Calculated properties

t-phase ZrO2 (space group P42/nmc) with 6.25 cation% Ge, clamped to the polar phase's (111) plane at +3% biaxial strain, in its own lowest orientation, one quasi-random Zr30Ge2O64 cell
functional: DFT-LDA
remark: the same calculation in r2SCAN+rVV10 missed its lab check; the tetragonal cell is distorted, and is tetragonal only on average
direction-averaged clamped-strain static permittivity: 39.2
static ε^S33 in the film frame, fourfold axis at ~55° to the film normal: 35.3
smallest principal value of εr^S (static): 21.8
intermediate principal low-frequency dielectric constant at constant strain, ionic plus electronic: 36.7
maximum principal value of the clamped static dielectric tensor (constant strain): 59.1

tetragonal (P42/nmc) Hf0.5Zr0.5O2 co-doped with La on 3.12% and Ga on 3.12% of the cation sites, with compensating vacancies on 1.56% of the O sites, stress-free, one quasi-random Hf15Zr15LaGaO63 cell
functional: DFT-LDA
remark: the same calculation in r2SCAN+rVV10 missed its lab check; the cell is held, and may deform if free; linear only in small fields
direction-averaged clamped-strain static permittivity: 34.9
smallest principal value of εr^S (static): 26.8
intermediate principal low-frequency dielectric constant at constant strain, ionic plus electronic: 33.4
maximum principal value of the clamped static dielectric tensor (constant strain): 44.5

TiO2:Ga (rutile, 2 Ga_Ti + 1 V_O in 12 f.u.), lowest arrangement found, stress-free, space group Pmm2, the ideal rutile cell's axes a ≤ b, single domain at 0 K and fixed strain
functional: GGA-PBEsol
remark: the same calculation in r2SCAN+rVV10 missed its lab check; a very soft mode makes the permittivity uncertain along one axis; functionals disagree over twofold along one direction; the cell is polar, so this may be a frozen ferroelectric's response; its symmetry isn't settled; undoped rutile TiO2 comes out much too soft
isotropic average of the static dielectric tensor: 2270
a-axis static dielectric constant: 114
static dielectric tensor component εbb: 114
c-axis static dielectric constant: 6580

Hf0.5Zr0.5O2:Y,F (P21/c monoclinic) with 6.25% cation-site Y and 3.12% anion-site F, stress-free, one quasi-random Hf15Zr15Y2O62F2 cell
functional: GGA-PBEsol
direction-averaged clamped-strain static permittivity: 19.0
smallest principal value of εr^S (static): 16.0
intermediate principal low-frequency dielectric constant at constant strain, ionic plus electronic: 19.6
maximum principal value of the clamped static dielectric tensor (constant strain): 21.4

polar orthorhombic (Pca21) HfO2 with 6.25% Ce on the cation sites, the dopants filling adjacent cation planes in turn, normal to the b axis, stress-free, Hf30Ce2O64 cell
functional: DFT-LDA
direction-averaged clamped-strain static permittivity: 22.4
static relative permittivity εr along the long axis a at constant strain: 20.0
static dielectric constant along b at fixed strain: 24.5
low-frequency dielectric constant along [001], the polar axis, at constant strain: 22.8

rutile TiO2 with 1 Ca for Ti and 2 interstitial H in 8 formula units, lowest arrangement found, stress-free, space group Cm, the ideal rutile cell's axes a ≤ b, single domain at 0 K and fixed strain
functional: DFT-LDA
remark: the same calculation in r2SCAN+rVV10 missed its lab check; undoped rutile TiO2 comes out much too soft
isotropic average of the static dielectric tensor: 57.0
a-axis static dielectric constant: 52.9
static dielectric tensor component εbb: 69.9
c-axis static dielectric constant: 48.2

anatase-phase TiO2 with 1 Sc substituted for Ti and 1 H inserted interstitially in a cell of 16 formula units, lowest arrangement found, stress-free, space group Pm, the ideal anatase cell's axes a ≤ b, single domain at 0 K and fixed strain
functional: DFT-LDA
remark: the same calculation in r2SCAN+rVV10 missed its lab check
isotropic average of the static dielectric tensor: 42.2
a-axis static dielectric constant: 53.9
static dielectric tensor component εbb: 47.7
c-axis static dielectric constant: 25.1

niobium-doped tetragonal ZrO2 (P42/nmc), 12.5% of cation sites occupied by Nb, with compensating vacancies on 3.12% of cation sites, stress-free, one quasi-random Zr27Nb4O64 cell
functional: r2SCAN+rVV10
remark: this method missed its lab check; the tetragonal cell is distorted, and is tetragonal only on average
direction-averaged clamped-strain static permittivity: 47.7
smallest principal value of εr^S (static): 20.3
intermediate principal low-frequency dielectric constant at constant strain, ionic plus electronic: 60.1
maximum principal value of the clamped static dielectric tensor (constant strain): 62.6

Ca-doped tetragonal (P42/nmc) ZrO2 with Ca on 9.38% of cation sites and compensating vacancies on 4.69% of O sites, stress-free, one quasi-random Zr29Ca3O61 cell
functional: r2SCAN+rVV10
remark: this method missed its lab check
direction-averaged clamped-strain static permittivity: 34.9
smallest principal value of εr^S (static): 27.0
intermediate principal low-frequency dielectric constant at constant strain, ionic plus electronic: 34.7
maximum principal value of the clamped static dielectric tensor (constant strain): 43.1

Ba-doped polar orthorhombic HfO2 (Pca2₁) with Ba on 3.12% of cation sites and charge-compensating vacancies on 1.56% of O sites, (111) film at -2% biaxial strain, one quasi-random Hf31BaO63 cell
functional: DFT-LDA
remark: not checked against measurements
direction-averaged clamped-strain static permittivity: 20.6
film k value (static, out-of-plane, fixed strain): 21.9
mean electronic dielectric constant: 5.17
static relative permittivity εr along the long axis a at constant strain: 18.4
static dielectric constant along b at fixed strain: 21.4
low-frequency dielectric constant along [001], the polar axis, at constant strain: 21.9

Ni-doped polar orthorhombic ZrO2 (Pca2₁) with Ni on 9.38% of cation sites and charge-compensating vacancies on 4.69% of O sites, stress-free, one quasi-random Zr29Ni3O61 cell
functional: HSE06 hybrid DFT
direction-averaged clamped-strain static permittivity: 27.2
static relative permittivity εr along the long axis a at constant strain: 20.9
static dielectric constant along b at fixed strain: 25.2
low-frequency dielectric constant along [001], the polar axis, at constant strain: 35.5

tetragonal (P42/nmc) Hf0.5Zr0.5O2 with Mg on 3.12% of the cation sites and compensating vacancies on 1.56% of the O sites, stress-free, one quasi-random Zr16Hf15MgO63 cell
functional: HSE06 hybrid DFT
remark: the same calculation in r2SCAN+rVV10 missed its lab check; the cell is held, and may deform if free; functionals disagree widely
direction-averaged clamped-strain static permittivity: 66.4
smallest principal value of εr^S (static): 19.2
intermediate principal low-frequency dielectric constant at constant strain, ionic plus electronic: 79.3
maximum principal value of the clamped static dielectric tensor (constant strain): 100.8

tetragonal (P42/nmc) ZrO2 with In on 3.12% of the cation sites and Ta on 3.12% of the cation sites, stress-free, one quasi-random Zr30InTaO64 cell
functional: GGA-PBEsol
remark: the same calculation in r2SCAN+rVV10 missed its lab check; functionals disagree widely
direction-averaged clamped-strain static permittivity: 71.9
smallest principal value of εr^S (static): 19.8
intermediate principal low-frequency dielectric constant at constant strain, ionic plus electronic: 88.5
maximum principal value of the clamped static dielectric tensor (constant strain): 107.3

Nd-doped tetragonal (P42/nmc) ZrO2 with Nd on 6.25% of cation sites and compensating vacancies on 1.56% of O sites, clamped to the polar phase's (111) plane at 0% biaxial strain, in its own lowest orientation, one quasi-random Zr30Nd2O63 cell
functional: r2SCAN meta-GGA
remark: the same calculation in r2SCAN+rVV10 missed its lab check; the tetragonal cell is distorted, and is tetragonal only on average
direction-averaged clamped-strain static permittivity: 43.4
static ε^S33 in the film frame, fourfold axis at ~55° to the film normal: 44.3
smallest principal value of εr^S (static): 23.0
intermediate principal low-frequency dielectric constant at constant strain, ionic plus electronic: 45.6
maximum principal value of the clamped static dielectric tensor (constant strain): 61.7

TiO2:Al (rutile, 2 Al_Ti + 1 V_O in 8 f.u.), lowest arrangement found, (110) film at +2% biaxial strain, space group Cm, the ideal rutile cell's axes a ≤ b, single domain at 0 K and fixed strain
functional: DFT-LDA
remark: the same calculation in r2SCAN+rVV10 missed its lab check; the cell is polar, so this may be a frozen ferroelectric's response; undoped rutile TiO2 comes out much too soft
isotropic average of the static dielectric tensor: 60.3
static out-of-plane permittivity: 52.4
a-axis static dielectric constant: 48.5
static dielectric tensor component εbb: 48.5
c-axis static dielectric constant: 83.8

HfO2:Be (9.38 cat%) in the monoclinic P21/c phase with compensating V_O on 4.69% of sites, stress-free, one quasi-random Hf29Be3O61 cell
functional: GGA-PBEsol
direction-averaged clamped-strain static permittivity: 16.7
smallest principal value of εr^S (static): 14.7
intermediate principal low-frequency dielectric constant at constant strain, ionic plus electronic: 17.3
maximum principal value of the clamped static dielectric tensor (constant strain): 18.2